First-principles data

Q: What does SCAN+rVV10 give for Sn substituting for Al in Sc3InAl2N6 in Pmmm (1 in 8) (remark: doubtful: it includes the strain energy of another functional's geometry)?
A: The substitutional energy is 4.0 eV.

Task: estimate the DFT-LDA result for substitutional Zr on the Ta site in tetragonal intermetallic TaRu3Al2 in P4/mmm, No. 123 (sublattice concentration 1/4) (remark: doubtful: it includes the strain energy of another functional's geometry).
Answer: substitutional energy 0.1 eV

Q: What does r2SCAN meta-GGA give for substitutional Ag on the Ni site in D011 nickel trialuminide (sublattice concentration 1/8) (remark: doubtful)?
A: The substitutional energy is 2.2 eV.

Task: estimate the SevenNet-l3i5 (machine-learned potential) result for substitutional Cl on the C site in orthorhombic Hf3CSb in Cmcm, No. 63 (sublattice concentration 1/6).
Answer: substitutional energy 0.9 eV